GFN1-xTB (tight binding) gives TiS2 [P-3m1] (+2% biaxial strain in the (0001) plane) (remark: doubtful: it relaxed to a cell whose proportions differ from the given one's by over 8%) an average DOS within approximately ±0.2 eV of the Fermi level of 0.426 states/eV per atom, a mean Fermi velocity ⟨vF⟩ of 0.978 10⁵ m/s, a strain-induced change in total energy of 5.800 meV atom⁻¹ and an average in-plane stress (tensile positive) of 2.355 GPa.
PBEsol gives Sn2HfSiO8 [Cmmm] (remark: without LO-TO splitting) an ω_max(Γ) of 800 cm-1.